DFT results

[HSE06+D3(BJ)] In₃Te₄ (R3̄m, No. 166), +1.5% uniaxial strain along [1-100]: volume per atom = 29 Å^3/atom